Computed values

With DFT-LDA, we obtain for MgTiRhGa in F-43m (remark: without LO-TO splitting) a highest phonon wavenumber at q = 0 (without LO–TO splitting) of 345 cm-1.
Calculations on Sr2Zn3Al in P-6m2 with DFT-LDA yield a density of states within about 0.2 eV of the Fermi energy of 0.691 states/eV per atom.
Calculations on Cs3AuCl2 in I4/mmm with mBEEF yield an electron effective mass of 0.51 m0.
With CAM-B3LYP, we obtain for Li2CaThTe4 in P2/m a V/N of 31 Å³ per atom.
Calculations on ZnSiN2 in I-42d (+2.4% biaxial strain in the (001) plane) with PET-OMAD-S (machine-learned potential) yield a strain energy of 9.452 meV atom⁻¹ and an average of the two in-plane principal stresses (tension taken as positive) of 5.973 GPa.
With HISS, we obtain for Na2BaSrP2 in P-4m2 a theoretical bandgap energy of 2.1 eV.
Calculations on Ba2MgTe2I2 in I4/mmm with LAK yield a direction-averaged hole mass mh (harmonic mean) of 0.593 m0.
Calculations on Nb2WTiC4 in P3m1 with HSE yield a theoretical bandgap energy of 0.0 eV.
Calculations on CuPtNiAl3 in P4mm with GGA-PBEsol (remark: without LO-TO splitting) yield a highest phonon wavenumber at q = 0 (without LO–TO splitting) of 370 cm-1.
Calculations on Cu2ZnGeS2Te2 in Fmm2 (at 4 gigapascals) with r²SCAN yield a V/N of 21 Å³ per atom.
Calculations on HfZr2TiO8 in Pm (+2% biaxial strain in the (001) plane) with r²SCAN yield a cell length a of 6.485 Å, a lattice constant b of 4.038 Å, a length of lattice vector c of 9.190 Å, a volumetric mass density of 3.704 g cm⁻³, a mean distance to the closest neighbouring atom of 1.942 Å and a shortest O nearest-neighbour distance of 1.804 Å.
Calculations on In4NAs3 in Pmm2 with PET-OMAD-S (machine-learned potential) yield a heat of formation of -0.1 eV/atom.
With GGA-PBEsol, we obtain for L12 AuAg3 in Pm-3m a V/N of 17 Å³ per atom.
Calculations on WV2C3 in Cm with GGA-PBEsol yield a bulk modulus B0 of 333 GPa.
Calculations on ordered Si0.5Ge0.5 in P6_3/mmc with HSE (remark: doubtful: it includes the strain energy of another functional's geometry) yield an energy difference ΔE with respect to the zincblende phase of 446.0 meV atom⁻¹.
Calculations on W2GaC in P6_3/mmc (at 4.5 gigapascals) with r²SCAN yield a density of states within about 0.2 eV of the Fermi energy of 0.488 states/eV per atom.